formula, symmetry, system, method, formation energy E_f [eV]
ordered InP0.5As0.5, P1, "neutral missing In atom (site 3 of 6), pure-element reservoirs, 24-atom supercell", PET-MAD-S 1.6 (machine-learned potential), 4.0
FeCoNi, I4mm, "neutral missing Ni atom, pure-element reservoirs, 27-atom supercell", PBE, 1.9
GeSi3O8, Cmmm, "neutral Si vacancy (site 2 of 2), 24-atom cell, from the pure elements", MACE-MPA-0+D3(BJ) (machine-learned potential), 13.9
Zr2Ta5C7, P-1, "neutral missing C atom (site 1 of 4), pure-element reservoirs, 28-atom supercell", PBEsol, 0.8
RbLaS2, R-3m, "neutral S vacancy, 28-atom cell, from the pure elements", SevenNet-0 (machine-learned potential), 3.4
aluminium antimonide (AlSb), P1, "neutral Al-on-Sb antisite defect (site 1 of 5), 30-atom host supercell, Sb-rich regime", MACE-MPA-0 (machine-learned potential), 0.3
Pt2Si3, P63/mmc, "neutral Si-on-Pt antisite defect, 30-atom host supercell, Pt-rich regime", r²SCAN, 3.3
SiGe2N4, P21/m, "neutral Ge vacancy (site 1 of 2), 28-atom cell, from the pure elements", MACE-MPA-0 (machine-learned potential), 9.0